Computed values

Calculations on the reaction pyridine → C5H5N(H)* (in which the surface's O-H bond parts, with what it took from the surface in brackets) on a-Ta$_{2}$O$_{5}$ with an OH site density of 4.7 sites/nm² (1.27 nm² cell, gas at 10 Pa) with transition-state theory on r²SCAN+rVV10 (remark: this method missed its lab check on sticking probabilities; from a constrained structure, not a true saddle; one patch of a glass that a learned potential made; the slab has a lower form; with estimated vibrations) yield an activation energy of the reaction from the adsorbed state, from the local Arrhenius slope at 250 °C of 0.29 eV, a log10 of the prefactor of the reaction from the adsorbed state in s⁻¹ at 250 °C of 12.4, a common logarithm of the forward reaction rate coefficient (per second, from the adsorbed state) at 250 °C of 9.6 and a log10 of the forward turnover frequency in s⁻¹ at 250 °C, neglecting the reverse reaction of 4.4. Calculations on low-density amorphous InGaZnO$_{4}$ (5.24 g/cm³) with one O atom replaced by Cl (at an O site originally bonded to Ga at 1.86 Å, Ga at 1.90 Å, Zn at 2.03 Å, Zn at 2.27 Å) with HISS (remark: a learned potential made the glass; not checked against measurements; one site in one model; the ion has left its site, so it's more like an interstitial near a neutral vacancy; a lower form of another sort isn't counted) yield a (+/−) transition level below the conduction band of 0.02 eV. With rev-vdW-DF2, we obtain for the surface reaction C$_{2}$H$_{5}$* → C$_{2}$H$_{4}$* + H* on the Si-terminated PtSi(011) surface (axes b < a < c) (remark: not checked against measurements) a reaction energy with each species adsorbed separately of -0.13 eV. Calculations on Mn replacing In in InAs (indium(III) arsenide) with r²SCAN+rVV10 yield a nearest-neighbor Mn-As distance (charge state 0) of 2.49 Å, an off-center distance of the Mn dopant, charge state 0 of 0.07 Å, a nearest-neighbor Mn-As distance (charge state -1) of 2.51 Å and an off-center distance of the Mn dopant, charge state -1 of 0.08 Å. With HSE06 ΔSCF on r²SCAN geometries, we obtain for an O atom (of a hydroxyl; neighbours Zn at 1.95 Å (which has 4 O), In at 2.23 Å (5 O); H at 0.996 Å; 1.0 Å from the defect) at interstitial H (charge -1; as a hydroxyl; nearest metals Zn at 2.4 Å, Zn at 2.5 Å, In at 2.6 Å, Zn at 2.7 Å and In at 2.9 Å) in amorphous In-Zn oxide (In:Zn = 1:5) (remark: a learned potential made the glass; it may ionize in a larger cell; metals trap two of the electrons, and in HSE06 such forms are almost never as stable as charge +1; without the cell's charged background, about 0.2 eV higher per unit of positive charge) an O 1s binding energy relative to the average for oxygen in the defect-free film of 0.09 eV. Calculations on Ni(dmap)2 adsorbed on Ni/Si-terminated NiSi(111) (dmap: 1-dimethylamino-2-propoxide) with rev-vdW-DF2 (remark: some starts fell apart, so it may be short-lived) yield a d(Ni–N) in the adsorbate of 2.21 Å and a maximum C–N bond distance in the adsorbate of 1.49 Å. Calculations on substitutional Er in Si (silicon) (charge -1, Er relaxed off the site, no free-carrier scattering, 1e20 defects/cm³) with PBEsol (partly with r²SCAN force constants) + T-matrix and Boltzmann transport (remark: the same calculation in r2SCAN missed its lab check on dopants that give free carriers; from a small supercell, whose images affect the defect strongly; rough, as it relaxed to another structure than r2SCAN's; that move may be an artifact of one k-point; rough, as its distortion may be an artifact of one k-point) yield a mean phonon-defect scattering rate at 1 THz (force-constant perturbation only) of 1.0 ns⁻¹, a mean phonon-defect scattering rate at 1.5 THz (force-constant perturbation only) of 9.6 ns⁻¹, a mean phonon-defect scattering rate at 2 THz (force-constant perturbation only) of 290 ns⁻¹, a mean phonon-defect scattering rate at 3 THz (force-constant perturbation only) of 230 ns⁻¹, a mean phonon-defect scattering rate at 4 THz (force-constant perturbation only) of 170 ns⁻¹ and a mean phonon-defect scattering rate at 6 THz (force-constant perturbation only) of 150 ns⁻¹. Calculations on the etch step (*Ge)2GeCl2 + Cl(g) → (*Ge)GeCl3 + *Ge• (Cl• breaking the Ge-Ge back bond; once the site has reacted with 1 Cl2) on Ge(100)-(2×1), with one Cl on each dimer atom (1.28 nm² cell) with r²SCAN+rVV10 (remark: includes the strain of a crowded layer; without the halogen atom's spin-orbit coupling) yield a zero-point energy correction to the transition-state energy, relative to the separated reactants of 0.01 eV and a ΔZPE_ads (before reaction) of 0.01 eV. Calculations on an O atom (bonded to C and Hf, and to Si of the surface; O-C 1.43 Å, O-Hf 2.09 Å, O-surface Si 1.85 Å) of intact adsorbed Hf(OMe)4 on surface of dried amorphous SiO$_{2}$, with exposed Si atoms under strain and 1.4 free OH per square nanometre (coverage 0.69 per nm²) with PBEsol ΔSCF on r²SCAN+rVV10 geometries (remark: its lab check passed, but had no case like this; one small patch, and a learned potential made the glass; the surface is metastable, as it has a lower form; at best metastable, as a reacted form is lower) yield an O 1s core ionization energy (relative to the vacuum level of the surface with no adsorbate, calibrated using one experimental peak) of 538.95 eV and an O 1s BE shift from the substrate signal of 0.77 eV. With r²SCAN-D4/SMD//B3LYP-D4 with no outer waters, we obtain for the aqueous conversion of [Al(C6H4O2)(H2O)4]⁺ (octahedral, singlet, ligand bound by 2 phenolic O) to [Al(C6H5O2)(OH)(H2O)4]⁺ (octahedral, singlet, ligand bound by 1 phenolic O, protonated at phenolic O) (balanced by liquid water; ligand, in any protonation state: catecholate) (remark: not checked against measurements) a standard Gibbs energy change (ΔG°, 25 °C) of 32.7 kJ/mol. With r²SCAN+rVV10, we obtain for monoclinic (P21/c) HfO$_{2}$ where Al and Si occupy 12.5% and 6.25% of the cation sites and compensating vacancies occupy 3.12% of the O sites (stress-free, one quasi-random Hf26Al4Si2O62 cell) a beta angle of the monoclinic unit cell of 99.1 degrees and a cell volume per cation of 33.46 Å³. With r²SCAN-D4//PBE0-D3(BJ), we obtain for the gas-phase reaction BiCl2(OMe) → BiCl2 + OMe (remark: not checked against measurements) a bond dissociation energy at 298 K (as an enthalpy) of 239.5 kJ/mol. Calculations on the gas-phase dissociation Se(OH)2 → Se(OH) + OH with B2GP-PLYP-D3(BJ)//ωB97X-D3(BJ) (remark: not checked against measurements) yield a D_0 of 2.81 eV. Calculations on a Ga antisite on the N site in GaN (gallium(III) nitride) (charge +1, spin 3/2, about C3v symmetry, nucleus: Ga with 4 N at 1.96 to 1.97 Å, 3.27 Å from the atom with the most spin) with HSE06 (remark: the isotropic part lacks core polarization) yield an isotropic hyperfine parameter a(⁶⁹Ga) of -11.4 MHz and a Ga-69 dipolar hyperfine constant A$_{dip}$ (A∥ = A$_{iso}$ + 2A_dip) of 0.16 MHz. With CCSD(T)//ωB97X-D3(BJ), we obtain for gaseous In(dmae) (name: (2-dimethylaminoethoxo)indium) (remark: not checked against measurements) a vertical IE of 7.87 eV and an adiabatic ionization potential of 7.62 eV. With HSE06, we obtain for an adatom of O on free-standing monolayer MoS2 (2H) under 2% biaxial compression (remark: such sites, shapes and spins missed their lab check) a μ$_{spin}$, net, at charge 0 of 0.0 μB, an O–S bond length to the nearest neighbor (q = 0) of 1.46 Å, an O height above the top atomic layer in charge state 0 of 1.37 Å, a Bader charge of O for the defect in charge state 0 of -1.25 e, a μ$_{spin}$, net, at charge -1 of 1 μB and an O–S bond length to the nearest neighbor (q = -1) of 1.47 Å.